Simulation summary

With rev-vdW-DF2, we obtain for atomic I adsorbed on Ru(0001) precovered with 11.8 F per nm² (1.02 nm² cell) (remark: this method missed its lab check on clean surfaces) an adsorption energy E_ads (negative = bound) of -2.49 eV and a ΔE_ads relative to the clean surface (positive = weaker adsorption) of 1.21 eV. With rev-vdW-DF2, we obtain for N2O adsorbed on Rh(111) precovered with 1.9 acac per nm² (1.57 nm² cell, acac: acetylacetonate) (remark: this method missed its lab check on clean surfaces) an adsorption energy E_ads (negative = bound) of -0.64 eV.